{"formula": "alpha-quartz SiO2", "sg": "P3221", "case": "+1% uniaxial strain along [11-20]", "xc": "PBE", "electron effective mass [electron masses]": 0.57, "observed": "SiO2 (amorphous): electron mass = 0.5 m_e (film, tunnelling effective mass, thermally grown thin oxide, Fowler-Nordheim tunnelling)"}